{"compound": "adsorbed CH3CH(CH)NC(CH3)NCH(CH2)CH3 on Co(0001)", "method": "rev-vdW-DF2", "shortest C-Co distance (adsorbate C, surface Co) [Å]": 1.91, "shortest N-Co distance (adsorbate N, surface Co) [Å]": 1.96, "shortest H-Co distance (adsorbate H, surface Co) [Å]": 1.80, "longest intra-adsorbate C-C bond length [Å]": 1.54, "longest C-N bond length in the adsorbate [Å]": 1.49, "intra-adsorbate C–H bond length [Å]": 1.15}